First-principles data

Crystal	Functional	Remark	Result
a single W adatom on two layers of pseudomorphic Ag on W(110)	RPBE	not checked against measurements; a lower site may have been missed; the adatom is metastable, as it's lower once it enters or rearranges the surface; the added element's arrangement is assumed	hopping diffusion barrier in the easiest direction 0.218 eV; barrier for exchange with a surface atom 0.384 eV
one adsorbed P atom on an Ir(100) substrate	r²SCAN+rVV10	this method missed its lab check on barriers	hopping diffusion barrier in the easiest direction 1.272 eV